Calculated properties

[DFT-r2SCAN] BaCu4As2 (R-3m), (10-10) surface, 4.8 Å film: γ_surf = 1.0 J/m2
[PET-OMAD-S (machine-learned potential)] Sc₅PdGa₄ (P4/mmm, #123): Hill shear modulus = 36.22 GPa, E_VRH = 95.40 GPa, elastic stiffness constant C11 = 108.0 GPa, elastic stiffness constant C12 = 77.03 GPa, elastic stiffness constant C13 = 77.75 GPa, elastic stiffness constant C33 = 100.5 GPa
[rVV10] Hf5S2Se6Te2 (P3m1), neutral Te vacancy (site 2 of 2), 45-atom cell: D(E) averaged from about 0.4 eV below to about 0.4 eV above E_F = 0.310 states/eV per atom
[DFT-PBEsol] Sc3HfO (Cm): ΔE_f = -1.2 eV/atom
[r2SCAN+D3(BJ)] Ta₃MoS₆Se₂ (Imm2, #44), Bi dopant on a Ta site (next to 4 S and 2 Se), 1 in every 6 substituted: substitution energy = 5.3 eV
[rVV10] TiMoGe (Pnma, #62): D(E) averaged from about 0.4 eV below to about 0.4 eV above E_F = 0.560 states/eV per atom
[DFT-HSE06] Sm-type Li, (0001) face, thickness t = 5.0 Å: D(E) averaged from about 0.2 eV below to about 0.2 eV above E_F = 0.448 states/eV per atom
[DFT-PBEsol] Rh₃NiGa₂ (P4/mmm, #123), (110) face, thickness t = 8.4 Å: E_vac − E_F = 4.9 eV
[r2SCAN+D3(BJ)-ATM] Hf₃Zr₇Ga₃Sb₃ (P6̄2m, #189), neutral Ga antisite on the Hf site, 32-atom host supercell: D(E) averaged from about 0.4 eV below to about 0.4 eV above E_F = 0.590 states/eV per atom
[DFT-PBEsol] Ti₅Mo₃ (Pmm2, #25), Mn dopant on a Ti site (site 1 of 4), 1 in every 20 substituted: D(E) averaged from about 0.4 eV below to about 0.4 eV above E_F = 1.358 states/eV per atom
[MS-B86bl] Sb₃AsS₆, free-standing 2D crystal (remark: doubtful): electron affinity χ = 4.2 eV
[r2SCAN+D3(BJ)] MgB₂C₂ (Pnnm, #58), (001) face, thickness t = 8.3 Å: γ_surf = 2.9 J/m2